DFT results

Compound & Symmetry & System & Functional & Remark & Result \\
\hline
Si₂H₆_ad + I_ad → SiH₃SiH₂_ad + HI_ad on HfSi(210) (Si-terminated, b < c < a) & - & - & harmonic transition-state theory on r2SCAN+rVV10//rev-vdW-DF2 & the same calculation in rev-vdW-DF2 missed its lab check on barriers & log10 of the forward rate constant in s⁻¹ at 200 °C, per site at unit coverages -2.2; log10 of the forward rate constant in s⁻¹ at 300 °C, per site at unit coverages 0.7; log10 of the forward rate constant in s⁻¹ at 400 °C, per site at unit coverages 2.7; log10 of the reverse rate constant in s⁻¹ at 300 °C, per site at unit coverages 7.5 \\
4H-SiC & P63mc & P on C's site next to interstitial F, in its lowest form at each charge & DD-r2SCAN & not checked against measurements & minimum principal component of the elastic dipole tensor for q = 0 (positive = expansive) 27.5 eV; P_2 (q = 0), elastic dipole tensor eigenvalue with P_1 ≤ P_2 ≤ P_3 (positive for expansion) 29.2 eV; maximum eigenvalue of the elastic dipole tensor P_ij for q = 0 (positive = expansive) 30.4 eV \\
monoclinic HfO2 & P21/c & interstitial C, net spin 0 μB at charge +4 and 1 μB at charge +3, in a metastable form at charge +4 & r²SCAN & one charge is never the lowest (negative U); this method missed its lab check & (4+/3+) transition level above the valence band 1.70 eV; (4+/3+) transition level below the conduction band 2.89 eV \\
h-BN-like bulk Al₀.₆₇Sc₀.₃₃N (layers kept flat) with 12.5% of the cations replaced by Ca and 4.17% of the N atoms removed for charge compensation & - & stress-free, Al₂₆Sc₁₆Ca₆N₄₆ SQS supercell, one configuration & r2SCAN+rVV10 & not checked against measurements & relative energy with respect to the wurtzite phase 44.9 meV per formula unit \\
dissociation of an isolated SOCl₂ molecule into SCl₂ and O⁻ upon capture of a free electron & - & - & PBE0-D3(BJ)//ωB97X-D3(BJ) & not checked against measurements & 0 K thermochemical threshold energy 3.02 eV \\
SiO₂ (amorphous, dried, strained and exposed Si, free OH: 1.4/nm²) & - & F atom (bonded to Si of the surface) of reacted XeF2 (split into FXe (on O) and F (on Si)), coverage 0.69 × 10¹⁴ cm⁻² & r2SCAN+rVV10 & one small patch, and a learned potential made the glass; the surface is metastable, as it has a lower form; other products may be lower & d(F–Si_surf) 1.58 Å; perpendicular height above the outermost heavy atom of the adsorbate-free substrate -0.1 Å \\
bare (0001)-oriented slab of hexagonal La₂O₃ & - & Cl atom (in Cl3Hf; bonded to Hf) of the adsorbed product of the step HfCl4 → HfCl3* + Cl*, coverage 0.83 × 10¹⁴ cm⁻² & r2SCAN ΔSCF on r2SCAN+rVV10 geometries & not checked against measurements; the product may have lower forms; a little less sure, as it converged slowly & Cl 2p3/2 BE shift (reference: Cl attached to Hf in HfCl₄ vapor) -3.41 eV; screening contribution to the Cl 2p3/2 binding energy shift with respect to Cl bound to Hf in gaseous HfCl₄ -0.91 eV \\
amorphous oxide with a metal composition of In:Ga:Zn = 4:1:1 & - & In atom (neighbours O at 2.12, 2.12, 2.15, 2.30, 2.33 and 2.42 Å; nearest metal In at 3.18 Å; 2.7 Å from the defect) at interstitial H (charge +1; as a hydroxyl; nearest metals In at 2.6 Å, Zn at 2.6 Å, In at 2.7 Å, In at 2.8 Å and Ga at 3.2 Å) & r2SCAN ΔSCF & not checked against measurements; a learned potential made the glass; without the cell's charged background, about 0.2 eV higher per unit of positive charge & XPS chemical shift ΔE_b of the In 3d level relative to its mean in the defect-free film 0.53 eV \\